Compound  Case  Functional  Remark  Infrared intensity (per cell, field normal to the surface) [km/mol]
otherwise H-covered Si(110)  band of the bend of SiH bonded to three Si (mixed with the wag of PH2 bonded to Si; 7 modes per cell) at the reacting site after the step PH3(g) → PH2* + H* (at two bonded surface atoms (bare Si and bare Si)), 1.3 nm² cell  rev-vdW-DF2  not checked against measurements; the product may have lower forms  5.3
α-cristobalite SiO<sub>2</sub>(101) slab bearing 4.9 NH<sub>2</sub> per square nanometer of surface  band of the rock of CH3 bonded to Si (the 2nd highest in wavenumber of 3 such; 2 modes per cell) at the reacting site after the step N-H* + SiMe3(NMe2) → N-SiMe3* + HNMe2, lateral cell size 1.6 nm²  PBEsol  not checked against measurements; one of several forms of this termination; the product may have lower forms  2.3